{"formula": "bixbyite yttrium oxide", "case": "scandium on the yttrium site (Sc(Y)), charge 0, on the Y site with 6 O at 2.28 Å, atom: Y with 6 O at 2.24 to 2.34 Å, 4.0 Å from the defect", "xc": "r2SCAN ΔSCF", "remark": "such values missed their lab check, which had only other elements", "Y 3d BE shift referenced to the same crystallographic site in the pristine host [eV]": 0.01, "ΔEB(Y 3d) relative to the perfect-crystal Y site average [eV]": -0.02, "initial-state contribution to the Y 3d core-level shift relative to the same site in the perfect crystal [eV]": 0.02, "final-state term of the Y 3d CLS (referenced to the equivalent site in the defect-free bulk) [eV]": -0.01}